Calculated properties

orthorhombic ZrRu<sub>3</sub>O<sub>8</sub> [Immm], using the TiRu<sub>3</sub>O<sub>8</sub> cell parameters | vdW-DF | D(E) averaged from about 0.4 eV below to about 0.4 eV above E<sub>F</sub> 0.603 states/eV per atom
tetragonal La<sub>5</sub>Te [P4/mmm], using the Y<sub>5</sub>Te cell parameters | AM05 | D(E) averaged from about 0.2 eV below to about 0.2 eV above E<sub>F</sub> 1.309 states/eV per atom
GaPS3Se [#1] | HSE06 | computed bandgap 3.1 eV
Mg2Zn3CdSe4Te2 [Cm] | HISS | computed bandgap 1.9 eV
tetragonal Fe<sub>8</sub>Co<sub>2</sub>GaSn [I4/mmm] | PET-OMat-S (machine-learned potential) | G<sub>H</sub> 65.28 GPa | isotropic Young's modulus in the Voigt–Reuss–Hill (VRH) scheme 164.1 GPa | maximum phonon frequency at Γ (simulation cell) 283.2 cm⁻¹ | mixing energy relative to Fe<sub>4</sub>CoGa and Fe<sub>4</sub>CoSn in the P4/mmm structure 0.303 meV per atom | Voigt-Reuss-Hill Poisson ratio ν<sub>VRH</sub> 0.257 | longitudinal sound speed in the polycrystalline material 4.853 km s⁻¹
hexagonal CeSeH [P6<sub>3</sub>/mmc] | PBEsol | formation energy from the elements -1.4 eV/atom
orthorhombic TaHfMo<sub>2</sub>P<sub>4</sub> [Pmm2] | HSE06 | lowest optical phonon frequency at Γ (imaginary shown as negative) 105.8 cm⁻¹
rhombohedral Mg<sub>2</sub>AuCu<sub>3</sub> [R-3m] | r2SCAN | D(E) averaged from about 0.2 eV below to about 0.2 eV above E<sub>F</sub> 0.414 states/eV per atom | Drude plasma energy ħω_p averaged over directions 6.769 eV | ħω_p,ab 6.844 eV | ħω_p,c 6.617 eV | product of resistivity and electron mean free path, averaged over directions 9.268 10⁻¹⁶ Ω m² | ρ<sub>0λ</sub> within the basal plane 9.237 10⁻¹⁶ Ω m²
In5P4As [R3m] | PBEsol (remark: doubtful) | κ<sub>L</sub>,c(300 K) 25.44 W/(m·K)
triclinic Cs<sub>3</sub>KAg<sub>4</sub>O<sub>4</sub> [P1] | PBEsol (remark: without LO-TO splitting) | highest Γ-point phonon frequency 521 cm⁻¹
cubic RbCs<sub>2</sub>P [Fm-3m] | HSE06 | computed bandgap 1.1 eV
tetragonal BaYNO [P4/mmm] | HSE06 | computed E<sub>g</sub>^dir 0.915 eV
Pb3MgPtTe5 [R3m] | r2SCAN | D(E) averaged from about 0.2 eV below to about 0.2 eV above E<sub>F</sub> 0.403 states/eV per atom
monoclinic Ba<sub>2</sub>TcH<sub>7</sub> [Cm] | PBEsol | mean bond length between the Tc site and its 7 nearest neighbours 1.740 Å
tetragonal lead diselenide [I4/mcm], (001) biaxial strain, ε<sub>∥</sub> = +1.5%, ε<sub>⊥</sub> = 0 | PET-MAD-S 1.6 (machine-learned potential) | lowest optical phonon frequency at Γ (imaginary shown as negative) -37.02 cm⁻¹
rhombohedral Cu<sub>3</sub>Si<sub>2</sub> [R-3m], shear strain of +1.12% between the [0001] and [1-100] directions | PET-OMAD-S (machine-learned potential) | elastic strain energy 0.230 meV per atom | shearing stress 0.604 GPa